Within vdW-DF-cx, TaAg₃Se₄ in I4̄2m, No. 121 is found to have a density of 7.22 g/cm³.

BaSnS₂O₈ in P1, No. 1 (NSP calculation) was studied in DFT (PBE), where its density equals 3.93 g/cm³ and its cohesive energy equals 4.79 eV/atom.

MnO₃Cl in Cmc2₁, No. 36 was studied in r2SCAN+rVV10, where its density equals 2.80 g/cm³, its energy above competing phases equals 334 meV/atom and its cohesive energy equals 3.63 eV/atom.

When MnY4S7 (monoclinic, Y5S7 type, C2/m) is measured, the density is 4 g/cm³ (X-ray density). Within DFT (r2SCAN), MnY₄S₇ in Cm, No. 8 is found to have a density of 3.99 g/cm³, an energy above competing phases of 34 meV/atom and a cohesive energy of 5.53 eV/atom.

Within r2SCAN+D4, TaOI2 in C2/m is found to have a density of 6.83 g/cm³ and an energy above competing phases of -16 meV/atom.

HgMgTl₂F₆ in Fm3̄m, No. 225 was studied in DFT (r2SCAN), where its density equals 7.93 g/cm³, its energy above competing phases equals 12 meV/atom and its cohesive energy equals 3.55 eV/atom.

AgSrAs in P6̄m2, No. 187 was studied in DFT (r2SCAN), where its density equals 5.91 g/cm³, its energy above competing phases equals 52 meV/atom, its cohesive energy equals 3.38 eV/atom and its states at Fermi level equals 0.09 per eV per atom.

V₃Bi₂Na₂F₁₇ in P1̄, No. 2 was studied in r2SCAN+rVV10, where its density equals 4.68 g/cm³ and its cohesive energy equals 4.56 eV/atom.